DFT results

crystal  symmetry  theory  remark  mixing enthalpy with respect to Fd-3m TaV2 and Fd-3m TaMo2 [meV per atom]
TaVMo  Imma, no. 74  OFR2  doubtful: it includes the strain energy of another functional's geometry  -104.7